Crystal; Space group; Theory; Maximum atomic magnetic moment μ_max [Bohr magnetons]; Saturation magnetic polarisation Js [T]; Absolute spin polarisation at the Fermi level [%]; FM stabilisation energy against the most favourable competing order [meV per magnetic atom]
MnCo3Ni4Ge4; Pnnm; DFT (r2SCAN); 3.26; 0.10; 8; -56